DFT results

BaRuNiAs2 (I-4m2, #119), neutral Ba vacancy defect, 25-site supercell, all Δμ = 0 relative to the elemental phases by r2SCAN meta-GGA -> formation enthalpy 2.28 eV
InGaO3 (R3c, #161), neutral Ga vacancy defect, 40-site supercell, all Δμ = 0 relative to the elemental phases by DFT (PBEsol) -> formation enthalpy 9.19 eV